First-principles data

| Compound | Space group | System | Theory | Remark | Result |
|---|---|---|---|---|---|
| trimolybdenum silicide | Pm-3n | point defect Co(i) | optB86b-vdW on r2SCAN geometries | not checked against measurements | dissolution energy of Co, referenced to bulk Co 4.27 eV |
| Cl/Au(100) with 0.7 Cl atoms nm⁻² adsorbed on the originally clean surface | - | reaction HCl(g) → Cl(surface) + 1/2 H2(g), 1.34 nm² surface cell | RPBE//r2SCAN+rVV10 | r2SCAN+rVV10 missed its lab check | average ΔE of reaction over the coverage range from zero to the present coverage 0.02 eV |